## Sn2AsBr in #166
r2SCAN+rVV10 results
volume: 28.3 A^3/atom

## Bi2ZnPdO6 in P21/c
DFT-r2SCAN results
volume: 12.5 A^3/atom

## KCl3 in Pnnm
DFT-r2SCAN results
volume: 29.9 A^3/atom

## PdSbPo in #146
DFT-PBEsol results
volume: 24.4 A^3/atom